WC run on orthorhombic KCNS in Pbcm, O_N, 1 of 8 replaced (remark: doubtful: it includes the strain energy of another functional's geometry) finished: energy of substitution = -0.7 eV
DFT (LDA) run on ZrTi3N4 in Pm-3m, Hf substituting for Zr, 1 in 4 finished: D(E) averaged from about 0.4 eV below to about 0.4 eV above EF = 0.426 states/eV per atom
DFT-PBEsol run on triclinic MgGe2O5 in P-1 finished: electron effective mass = 0.31 m₀
DFT (LDA) run on cubic indium mononitride(110) slab in F-43m, 10.6-Å-thick slab finished: surface energy = 1.6 J/m2